Computed values

| Formula | Space group | Functional | Remark | Enthalpy of mixing ΔH$_{mix}$ from the P1 end members H$_{3}$CdSBr$_{3}$ and H$_{3}$CdSeBr$_{3}$ [meV per atom] |
|---|---|---|---|---|
| H6Cd2SeSBr6 | P1 | r2SCAN+D3(BJ) | doubtful: it includes the strain energy of another functional's geometry | 0.282 |